DFT results

[PBEsol] SrZrP2O8 (C2/m) (remark: doubtful: two programs disagree under PBEsol): hole effective mass (harmonic mean over directions) = 5.301 mₑ
[r2SCAN+D3(BJ)] InAt3 (C2/m): hole effective mass (harmonic mean over directions) = 0.960 mₑ
[SCAN+rVV10] RbTaSe2 (P-6m2): hole effective mass (harmonic mean over directions) = 0.575 mₑ
[r2SCAN] CaZn2O3 (P63mc): hole effective mass (harmonic mean over directions) = 1.165 mₑ
[WC] Cd4HgS4Se (R3m): hole effective mass (harmonic mean over directions) = 0.217 mₑ
[MS1] Ba4SbTe2Cl (I4/mmm): hole effective mass (harmonic mean over directions) = 0.436 mₑ
[vdW-DF3-opt1] KRbLaBiSe4 (P2/m) (remark: doubtful): hole effective mass (harmonic mean over directions) = 0.845 mₑ
[r2SCAN] Pb4SSeTe2 (R3m): hole effective mass (harmonic mean over directions) = 0.145 mₑ
[PBEsol] SrPtH4 (Immm): hole effective mass (harmonic mean over directions) = 0.421 mₑ, arithmetic mean of the Voigt and Reuss shear moduli = 20.08 GPa, Hill Young's modulus E_H = 52.23 GPa, Poisson's ratio (Hill) = 0.301, longitudinal wave speed c_L in a polycrystal = 3.235 km s⁻¹
[AM05] K2C4N4IBr (C2/m) (remark: doubtful): hole effective mass (harmonic mean over directions) = 1.971 mₑ
[r2SCAN] Al4InP4Sb (I-4): hole effective mass (harmonic mean over directions) = 0.320 mₑ, highest Γ-point phonon frequency of the simulation cell = 428.9 1/cm, formation energy referenced to the I-4 phases of In5P4Sb and Al5P4Sb = 3.583 meV/atom
[r2SCAN] CaGaTaO5 (C2/c): hole effective mass (harmonic mean over directions) = 2.366 mₑ, highest Γ-point phonon frequency of the simulation cell = 909.9 1/cm
[PBEsol] Ca2ThS4 (Cmmm) (remark: doubtful): hole effective mass (harmonic mean over directions) = 1.305 mₑ
[PBEsol] AlB4P4Sb (I-4): hole effective mass (harmonic mean over directions) = 0.390 mₑ, arithmetic mean of the Voigt and Reuss shear moduli = 103.3 GPa, Hill Young's modulus E_H = 246.3 GPa, elastic tensor component C11 = 251.8 GPa, elastic tensor component C12 = 62.12 GPa
[HSE06] Ga2SiS (I-42d) (remark: doubtful): hole effective mass (harmonic mean over directions) = 0.699 mₑ
[r2SCAN] Sc4S7O (Cm): hole effective mass (harmonic mean over directions) = 0.772 mₑ, highest Γ-point phonon frequency of the simulation cell = 684.8 1/cm, formation energy referenced to the C2/m phases of ScO2 and ScS2 = 84.35 meV/atom
[AM05] YScAu2O6 (P2/m) (remark: doubtful: the gap is so narrow that the bands may be inverted): hole effective mass (harmonic mean over directions) = 0.958 mₑ
[PBEsol] MgCdB4C4 (P2/m) (remark: doubtful): hole effective mass (harmonic mean over directions) = 0.941 mₑ
[HLE16] CdSiF6 (R-3) (remark: doubtful): hole effective mass (harmonic mean over directions) = 4.729 mₑ
[r2SCAN+D3(BJ)] HfPtSSe3 (Pm): hole effective mass (harmonic mean over directions) = 0.554 mₑ
[r2SCAN+D3(BJ)] Ba2GeSiN4 (I-4): hole effective mass (harmonic mean over directions) = 1.026 mₑ
[MN15-L] NaBaHgBi (F-43m): hole effective mass (harmonic mean over directions) = 0.218 mₑ
[optB88-vdW] BeZnSi2Sb4 (I-4): hole effective mass (harmonic mean over directions) = 0.124 mₑ
[PBEsol] MgSnZn2Te4 (I-4): hole effective mass (harmonic mean over directions) = 0.583 mₑ, elastic tensor component C11 = 51.34 GPa, elastic tensor component C12 = 35.49 GPa, elastic tensor component C13 = 34.31 GPa, elastic tensor component C33 = 40.49 GPa
[PBEsol] Rb4Na2PAs (P-6m2) (remark: doubtful: the gap is so narrow that the bands may be inverted): hole effective mass (harmonic mean over directions) = 0.850 mₑ
[EV93] Ba4PI2Br3 (Cm) (remark: doubtful): hole effective mass (harmonic mean over directions) = 3.545 mₑ
[PBEsol+D3(BJ)] Al4PAs3 (P-4m2): hole effective mass (harmonic mean over directions) = 0.287 mₑ, arithmetic mean of the Voigt and Reuss shear moduli = 40.86 GPa, Hill Young's modulus E_H = 104.8 GPa, elastic tensor component C11 = 143.6 GPa, elastic tensor component C12 = 35.57 GPa
[LAK] Ba2MgTe2I2 (I4/mmm): hole effective mass (harmonic mean over directions) = 0.593 mₑ
[PBEsol] K2Mg2SbBi (P4mm) (remark: doubtful): hole effective mass (harmonic mean over directions) = 0.479 mₑ
[r2SCAN] MgCdZnTe3 (P1): hole effective mass (harmonic mean over directions) = 0.301 mₑ, arithmetic mean of the Voigt and Reuss shear moduli = 16.67 GPa, Hill Young's modulus E_H = 44.18 GPa, Poisson's ratio (Hill) = 0.325, longitudinal wave speed c_L in a polycrystal = 3.586 km s⁻¹
[MS0] Ag2ZrF6 (P-31m) (remark: doubtful): hole effective mass (harmonic mean over directions) = 9.275 mₑ
[r2SCAN] Sc2Al2GeO8 (C2/m): hole effective mass (harmonic mean over directions) = 1.736 mₑ, highest Γ-point phonon frequency of the simulation cell = 789.8 1/cm